DFT results

clean Si(111) 2×2 surface with Si adatoms, reaction SiH4(g) → SiH3* + H* (dissociative adsorption; SiH3 goes to the Si rest atom and H to the Si adatom) at an adatom and the nearest rest atom (bare Si and bare Si), A = 1.54 nm² per surface cell by r2SCAN+rVV10 -> bond distance of the new Si-Si bond in the product state 2.34 Å, H-Si internuclear distance across the new bond in the optimized product structure 1.50 Å